## polar orthorhombic Hf0.5Zr0.5O2 (space group 29) with cation-site Zn at 3.12% and compensating O vacancies on 1.56% of the O sublattice, (001) epitaxial film, biaxial strain of -2%, alloy modelled by one Zr16Hf15ZnO63 SQS, spatially uniform switching by oxygen transit through the metal planes, via Pbcm
LDA results
remark: not checked against measurements
energy of the reversed state relative to the start, with the dopants left in place: 0.7 meV per formula unit
spontaneous polarization (half the charge switched along c): 65.7 μC/cm²

## ZrO2 (polar orthorhombic, No. 29) doped with Nb on 6.25% of cation sites and N on 3.12% of anion sites, zero external stress, one special quasi-random Zr30Nb2O62N2 cell, domain-wall-free switching with interchange of the spacer and polar layers
r2SCAN+rVV10 results
remark: not checked against measurements
energy of the reversed state relative to the start, with the dopants left in place: 2.8 meV per formula unit
spontaneous polarization (half the charge switched along c): 54.3 μC/cm²

## polar orthorhombic (Pca21) HfO2 with Ce on 12.5% of the cation sites, (111) film at +2% biaxial strain, one quasi-random Hf28Ce4O64 cell, uniform polarization reversal with the polar and spacer layers swapping roles
r2SCAN+rVV10 results
remark: not checked against measurements
energy of the reversed state relative to the start, with the dopants left in place: 6.4 meV per formula unit
spontaneous polarization (half the charge switched along c): 44.0 μC/cm²
spontaneous polarization (normal to the film): 25.0 μC/cm²

## polar orthorhombic (Pca21) HfO2 with Sc on 6.25% of the cation sites and compensating vacancies on 1.56% of the O sites, (001) film at +3% biaxial strain, one quasi-random Hf30Sc2O63 cell, uniform polarization reversal through the tetragonal structure
LDA results
remark: not checked against measurements; the tetragonal structure is no minimum here, so the path may pass by others
energy of the reversed state relative to the start, with the dopants left in place: 5.9 meV per formula unit
spontaneous polarization (half the charge switched along c): 43.9 μC/cm²

## polar orthorhombic (Pca21) Hf0.5Zr0.5O2 with Sn on 6.25% of the cation sites, (111) film at 0% biaxial strain, one quasi-random Hf15Zr15Sn2O64 cell, uniform polarization reversal with the polar and spacer layers swapping roles
LDA results
remark: not checked against measurements
energy of the reversed state relative to the start, with the dopants left in place: 0.1 meV per formula unit
spontaneous polarization (half the charge switched along c): 55.4 μC/cm²

## polar orthorhombic HfO2 (space group 29) with cation-site Ho at 6.25% and compensating O vacancies on 1.56% of the O sublattice, zero external stress, one special quasi-random Hf30Ho2O63 cell, domain-wall-free switching with interchange of the spacer and polar layers
r²SCAN results
remark: not checked against measurements
energy of the reversed state relative to the start, with the dopants left in place: 15.6 meV per formula unit
spontaneous polarization (half the charge switched along c): 47.3 μC/cm²

## ZrO2 (polar orthorhombic, No. 29) doped with Ta on 6.25% of cation sites and N on 3.12% of anion sites, zero external stress, one special quasi-random Zr30Ta2O62N2 cell, domain-wall-free switching with interchange of the spacer and polar layers
r2SCAN+rVV10 results
remark: not checked against measurements
energy of the reversed state relative to the start, with the dopants left in place: 10.7 meV per formula unit
spontaneous polarization (half the charge switched along c): 54.1 μC/cm²

## polar orthorhombic (Pca21) ZrO2 with Y on 6.25% of the cation sites and H on 3.12% of the anion sites, stress-free, one quasi-random Zr30Y2O62H2 cell, uniform polarization reversal with the polar and spacer layers swapping roles
r²SCAN results
remark: not checked against measurements
energy of the reversed state relative to the start, with the dopants left in place: 23.8 meV per formula unit
spontaneous polarization (half the charge switched along c): 48.4 μC/cm²

## polar orthorhombic (Pca21) HfO2 with Tb on 6.25% of the cation sites and compensating vacancies on 1.56% of the O sites, stress-free, one quasi-random Hf30Tb2O63 cell, uniform polarization reversal with the polar and spacer layers swapping roles
r²SCAN results
remark: not checked against measurements
energy of the reversed state relative to the start, with the dopants left in place: 17.0 meV per formula unit
spontaneous polarization (half the charge switched along c): 46.9 μC/cm²

## HfO2 (polar orthorhombic, No. 29) doped with Gd on 6.25% of cation sites and F on 3.12% of anion sites, zero external stress, one special quasi-random Hf30Gd2O62F2 cell, domain-wall-free switching with interchange of the spacer and polar layers
PBEsol results
remark: not checked against measurements
energy of the reversed state relative to the start, with the dopants left in place: 31.3 meV per formula unit
spontaneous polarization (half the charge switched along c): 50.7 μC/cm²

## polar Pca2₁ phase of ZrO2 with 12.5 cat.% Ti, (001) epitaxial film, biaxial strain of 0%, alloy modelled by one Zr28Ti4O64 SQS, spatially uniform switching via a tetragonal structure
r²SCAN results
remark: not checked against measurements
energy of the reversed state relative to the start, with the dopants left in place: 6.7 meV per formula unit
spontaneous polarization (half the charge switched along c): 45.5 μC/cm²

## polar orthorhombic HfO2 (space group 29) with cation-site Gd at 6.25% and compensating O vacancies on 1.56% of the O sublattice, uniform switching with polar-spacer interchange, (111) film, ε_biax = +2%, one quasirandom Hf30Gd2O63 cell
LDA results
remark: not checked against measurements
energy of the reversed state relative to the start, with the dopants left in place: 13.9 meV per formula unit
spontaneous polarization (half the charge switched along c): 45.3 μC/cm²

## wurtzite AlN with Ca on 16.7% of the cation sites and Hf on 16.7% of the cation sites, (0001) film at -3% biaxial strain, one quasi-random Al32Ca8Hf8N48 cell, uniform polarization reversal through the layered hexagonal structure
PBEsol results
remark: not checked against measurements
energy of the reversed state relative to the start, with the dopants left in place: -13.5 meV per formula unit
spontaneous polarization (half the charge switched along c): 128.7 μC/cm²